Si₃₂P₄O₇₄ model of phosphosilicate glass with one phosphorus atom per eight silicon atoms, reaction P=O + HCl → P(Cl)-OH of one molecule with one P=O bond, site picked for a low transition state and a low product: 1.45 Å double bond, attacked P coordinated by 4 O, double-bond O coordinated by 1 P by r2SCAN+rVV10 (remark: this method missed its lab check on reaction energies; the glass is a bond-switching model) -> ΔE_r with respect to the isolated gas molecule and the empty glass host (exothermic if < 0) 0.63 eV
LaF₃(0001), reaction La(NH2)* + 2 F* → La vacancy + LaF2(NH2)(g) at a top La atom (originally bonded to 9 F), simulation cell with a 1.33 nm² cross-section parallel to the surface by r2SCAN+rVV10 (remark: not checked against measurements) -> desorption energy (E_des) of the etch product 6.34 eV
polar orthorhombic ZrO₂ (space group Pca2_1) with 3.12% of the cations replaced by Si and 3.12% by Sn, σ = 0, Zr₃₀SiSnO₆₄ SQS (one configuration), lowest path found for P reversal of 32 f.u., no constraint on the path by r²SCAN (remark: not checked against measurements; the path passes a structure below both polar states) -> switching barrier E_b 1.5 meV per formula unit
amorphous HfO2 with 6.7 F per nm², surface Hf atom (bonded to 5 O and F, and to Cl of the adsorbate; 3.4 Å below the adsorbate-free surface's top heavy atom) beside intact adsorbed SiCl4, coverage 0.84 per nm² by HSE06 ΔSCF on r2SCAN+rVV10 geometries (remark: its lab check passed, but had no case like this; one small patch, and a learned potential made the glass; the surface is metastable, as it has a lower form; at best metastable, as a reacted form is lower; less sure for a transition metal in a compound) -> ΔE_B(Hf 4f7/2) relative to the substrate line 0.73 eV
alpha-Al₂O₃, Y–Zn defect pair (YAl–ZnAl), charge +2, spin 3/2, about C1 symmetry, nucleus: O with 2 Al at 1.89 to 1.90 Å, 1 Zn at 2.05 Å and 1 Y at 2.12 Å, 2.61 Å from the atom with the most spin by PBEsol on HSE06 geometries (remark: the ground state is unsure) -> isotropic part of the ¹⁷O hyperfine tensor -14.7 MHz, anisotropic part b of the ¹⁷O hyperfine interaction (A∥ = a_iso + 2b) -10.4 MHz, N↑ − N↓ in the atom's Voronoi cell 0.245 electrons
rearranged surface-fluorinated wz-ZnO(101̄0) slab bearing F, with a further 2 F substituted for each of 0.7 O atoms per nm², simulation cell with a 1.34 nm² cross-section parallel to the surface by r2SCAN+rVV10 (remark: from a provisional projection) -> mean ICOBI per F–Zn bond for added F coordinated to 3 Zn and lying more than 0.6 Å below at least one of them 0.13
diffusion of the pair of substitutional Si and a vacancy on Al sites along the coincidence interface of Al3Sc(111) with O-terminated α-quartz SiO2(0001), matched at 3:4 surface cells, rotated by 30°, SiO2 strained by 1.7% and 1.7% by RPBE (remark: the same calculation in r2SCAN missed its lab check; an idealized interface; a lower structure may exist) -> defect segregation energy, E_seg, from the Al₃Sc bulk to the boundary (negative for attraction) -2.12 eV
α-cristobalite SiO₂(101) slab bearing 4.9 single silanols (≡Si-OH) per square nanometer of surface, band of the C-C stretch of CH bonded to two C and Hf (the lower in wavenumber of 2 such; 2 modes per cell) at the reacting site before the step O-Hf(C5H5)2Cl* + H2O → O-Hf(C5H5)2(OH)* + HCl (earlier: HfCp2Cl2 binds at O-H and loses Cl as HCl), cell covering 1.6 square nanometres by r2SCAN+rVV10 (remark: such values missed their lab check in r2SCAN+rVV10) -> harmonic freq. (intensity-weighted avg.) 1154 cm-1, harmonic wavenumber after deuteration (H → D) 1094 cm-1